Computed values

crystal & system & method & remark & back-bond strength as mean ICOHP before modification, O–Y bonds that stay intact at surface O bonding to 1 added H [eV] & final-state average ICOHP of the unbroken back bonds to Y of surface O atoms having 1 added H neighbours [eV] \\
\hline
hydroxylated (111) surface of bixbyite Y₂O₃ with 3.1 bridging OH groups per nm², following adsorption of 0.5 HF per nm² & 1.94 nm² surface cell & r2SCAN+rVV10 & from a provisional projection & -4.36 & -2.48 \\